Relaxed structures from a DFT study of the reaction SiH2I2* → SiHI2* + H* on Si-terminated Mo3Si(110) precovered with 3.7 PF3 per nm²

They can include metastable forms and reference structures, such as a clean host or a free molecule. Learned potentials proposed many of the starting structures, and made any amorphous part.

A slab (F15Mo48P5Si24), relaxed in rev-vdW-DF2 with the first 32 atoms held:
92
Lattice="11.9807 0 0 -3.9936 11.2955 0 0 0 22.5" pbc="T T F"
Si 5.99 0 6
Si 9.984 1.412 6
Si 1.997 2.824 6
Si 5.99 4.236 6
Si -1.997 5.648 6
Si 1.997 7.06 6
Si 5.99 8.472 6
Si -1.997 9.884 6
Mo 0.499 0.706 6.865
Mo 3.494 0.706 6.865
Mo -0.499 3.53 6.865
Mo 8.486 3.53 6.865
Mo 4.493 6.354 6.865
Mo 7.488 6.354 6.865
Mo 0.499 9.178 6.865
Mo 3.494 9.178 6.865
Mo 7.987 0.706 7.729
Mo 5.99 2.118 7.729
Mo 3.994 3.53 7.729
Mo 1.997 4.942 7.729
Mo 0 6.354 7.729
Mo -1.997 7.766 7.729
Mo 7.987 9.178 7.729
Mo 5.99 10.589 7.729
Mo 1.498 2.118 8.594
Mo 10.483 2.118 8.594
Mo 6.489 4.942 8.594
Mo 9.485 4.942 8.594
Mo 2.496 7.766 8.594
Mo 5.491 7.766 8.594
Mo -1.498 10.589 8.594
Mo 1.498 10.589 8.594
Si 11.974 0.009 9.449
Si 4.002 1.406 9.442
Si 8 2.825 9.449
Si -0.006 4.23 9.422
Si 4.01 5.65 9.422
Si 7.977 7.064 9.444
Si -0.003 8.484 9.424
Si 3.992 9.882 9.46
Mo 9.435 0.634 10.323
Mo 6.551 0.77 10.315
Mo 5.478 3.422 10.309
Mo 2.591 3.597 10.3
Mo 1.429 6.258 10.297
Mo -1.469 6.463 10.309
Mo -2.597 9.129 10.31
Mo 6.525 9.257 10.325
Mo 2.002 0.716 11.139
Mo 0.02 2.152 11.143
Mo 10.006 3.56 11.148
Mo 3.979 7.739 11.141
Mo 7.993 4.948 11.152
Mo 5.987 6.34 11.16
Mo 1.984 9.153 11.153
Mo -0.011 10.58 11.152
Mo 0.464 4.891 12.118
Mo 3.555 5.032 12.061
Mo -0.433 7.857 12.063
Mo 7.61 2.271 12.248
Mo 4.4 1.991 12.259
Mo 8.403 7.643 12.264
Mo 4.363 10.395 12.262
Mo 7.603 10.77 12.252
Si 6.041 0.095 12.638
Si 9.926 1.332 12.634
Si 2.04 2.919 12.649
Si 5.908 4.152 12.661
Si -1.925 5.714 12.668
Si 1.938 6.976 12.666
Si 6.067 8.55 12.655
Si -2.042 9.784 12.656
P 11.943 0.073 14.562
P 4.143 1.79 14.621
P 8.003 2.648 14.591
P 8.383 7.408 14.635
P 3.936 9.763 14.559
F 0.665 1.475 14.807
F 3.513 8.25 14.801
F 9.314 3.454 14.973
F 3.258 0.571 15.098
F 7.887 6.018 15.199
F 2.733 10.385 15.385
F 3.477 2.921 15.502
F 7.021 3.504 15.489
F -2.287 7.547 15.502
F -3.102 10.532 15.533
F 10.776 0.315 15.593
F 5.351 1.5 15.595
F 8.201 1.457 15.607
F 7.444 8.292 15.554
F 5.003 9.816 15.713
